DFT results

## KP3I4 in P21/c
diffusion Monte Carlo on cohesion (with LDA's fixed nodes, against r2SCAN+rVV10) results
correction by diffusion Monte Carlo to the cohesive energy: -0.13 eV per atom

## Hg₃O₂(BF₄)I₂ in No. 14
r2SCAN+rVV10 results
density: 6.92 g/cm³
energy above competing phases: 78 meV/atom
cohesive energy: 3.13 eV/atom

## NiSi₂N₃ in No. 36
r²SCAN results
density: 4.44 g/cm³
energy above competing phases: 183 meV/atom
cohesive energy: 5.54 eV/atom

## Cu₄MgO₃ in No. 46
r²SCAN results
volume: 11.0 Å³ per atom

## CuW₂O₆ in No. 2
r²SCAN results
volume: 13.1 Å³ per atom

## Pt₂CrO₇ in No. 6
r2SCAN+rVV10 results
energy of formation: -1.03 eV per atom

## BaAgTe₂ in No. 15
r²SCAN results
net moment: 0.00 μB per atom

## V₂OS₃ in No. 12
r2SCAN+rVV10 results
density: 3.35 g/cm³
energy above competing phases: 98 meV/atom
cohesive energy: 5.03 eV/atom
states at Fermi level: 0.18 per eV per atom

## Tl3In2O5(OH)5 in Pm
HSE06 results
calculated least direct gap: 1.75 eV
calculated band gap with spin-orbit coupling: 1.71 eV

## Mg₂Cr₅C₃ in No. 139
r²SCAN results
largest atomic moment: 1.71 μB
magnetisation: 0.00 T
size of the spin polarisation at Fermi level: 0.00 %
lead of parallel spins over the best other order: -37 meV per magnetic atom

## Ga2AlAs3 in Imm2
HSE06 results
calculated least direct gap: 1.82 eV

## Ca₂OSe in No. 62
r²SCAN results
net moment: 0.00 μB per atom

## Na3AlRu2Si2O12 in I41/acd
r²SCAN results
shear modulus: 74 GPa
Young's modulus: 186 GPa

## VCrCo₂Si₂ in No. 26
r²SCAN results
volume: 12.1 Å³ per atom

## Li₂Mg₄BeSe₆ in No. 82
HSEsol results
net moment: 0.00 μB per atom

## MnBr2 in P-3
r2SCAN+U+rVV10 results
net moment: 1.19 μB per atom